Q: What does transition-state theory on rev-vdW-DF2//r2SCAN+rVV10 (no better than guessing on published processes) give for the initial uptake of tricarbonyl(trimethylenemethane)ruthenium with no inhibitor on bare Ru(0001) versus bare amorphous HfO2 (precursor at 10 Pa) (remark: this method missed its lab check on sticking probabilities; first steps on ideal surfaces, not a film's selectivity; one patch of a glass that a learned potential made; the limits are for a further step that takes 1 s or no time; this approach missed its lab check on selectivity; uptake on Ru(0001) may be too high)?
A: The lower limit of log10 of the uptake rate on Ru(0001) divided by that on uncovered HfO2 at 150 °C is 0.2, the lower limit of log10 of the uptake rate on Ru(0001) divided by that on uncovered HfO2 at 250 °C is 0.9, the lower limit of log10 of the uptake rate on Ru(0001) divided by that on uncovered HfO2 at 350 °C is 1.7, the upper estimate of the decadic logarithm of the uptake-rate ratio of Ru(0001) to unterminated HfO2 at 150 °C is 7.5, the upper estimate of the decadic logarithm of the uptake-rate ratio of Ru(0001) to unterminated HfO2 at 250 °C is 9.8 and the upper estimate of the decadic logarithm of the uptake-rate ratio of Ru(0001) to unterminated HfO2 at 350 °C is 9.0.